According to r²SCAN+rVV10, Mn_1 on W(110) has a distance to the nearest W atom (at its lowest site) of 2.60 Å, a height above the clean surface's outermost atom (at its lowest site) of 2.04 Å, a Bader charge (at its lowest site) of 0.30 e and a magnitude of its Hirshfeld spin moment (at its lowest site) of 4.28 μB.